When a substitutional gold dopant in diamond cubic Si (No. 227) (charge +1, spin 1, about Cs symmetry, nucleus: Si with 4 Si at 2.35 to 2.36 Å, 5.91 Å from the atom with the most spin, mean of 3 alike) is calculated with PBEsol on HSE06 geometries (remark: the ground state is unsure; the isotropic part lacks core polarization), the ²⁹Si a_iso is -8.02 MHz and the silicon-29 dipolar hyperfine coupling constant (A∥ − A_iso)/2 is -2.15 MHz.